Calculated properties

We ran r²SCAN+U on Mg30FeSnO32 [P4/mmm] and found that its modulus of rigidity is 119 GPa and its Young's modulus is 287 GPa.
When GaCrSbO6 [P42nm, No. 102] is calculated with r²SCAN+U, the modulus of rigidity is 98 GPa and the Young's modulus is 257 GPa.